At the r2SCAN meta-GGA level, Si3GeSn2 in P3m1 (ε_biax = -0.75% in the (0001) plane) shows an energy relative to the unstrained structure of 1.495 meV atom⁻¹ and a mean in-plane stress σ∥ (positive = tensile) of -1.222 GPa. According to GGA-PBEsol, Li2CdSnBr6 in R3 (ε_biax = -1.5% in the (10-10) plane) has an energy relative to the unstrained structure of 1.423 meV atom⁻¹ and a mean in-plane stress σ∥ (positive = tensile) of -0.570 GPa. According to DFT-LDA, B4P3N in Imm2 (+3% biaxial strain in the (010) plane) has an energy relative to the unstrained structure of 44.56 meV atom⁻¹ and a mean in-plane stress σ∥ (positive = tensile) of 15.94 GPa. At the PET-OMat-S (machine-learned potential) level, Al2NP in R3m (-4.5% biaxial strain in the (0001) plane, other dimensions held) shows an energy relative to the unstrained structure of 49.07 meV atom⁻¹ and a mean in-plane stress σ∥ (positive = tensile) of -12.77 GPa. At the r2SCAN meta-GGA level, SnSi7 in P3m1 (ε_biax = +1.2% in the (0001) plane) shows an energy relative to the unstrained structure of 3.913 meV atom⁻¹, a mean in-plane stress σ∥ (positive = tensile) of 2.384 GPa and an electronic density of states near the Fermi level (within about 0.2 eV) of 0.057 states/eV per atom. According to PET-OMat-S (machine-learned potential), LaTeO3F in P-1 (uniaxial strain ∥ [100]: +1%, transverse dimensions constant) has an energy relative to the unstrained structure of 0.669 meV atom⁻¹ and a stress along the uniaxial loading direction (positive for tension) of 0.997 GPa. At the DFT-LDA level, CoPS in Pmn21 (uniaxial [100] strain of -2%) shows an energy relative to the unstrained structure of 4.345 meV atom⁻¹ and a stress along the uniaxial loading direction (positive for tension) of -5.315 GPa. According to HSE06 hybrid DFT, NaFeS3 in R-3 (ε_biax = -1% in the (0001) plane) has an energy relative to the unstrained structure of 1.665 meV atom⁻¹ and a mean in-plane stress σ∥ (positive = tensile) of -1.439 GPa.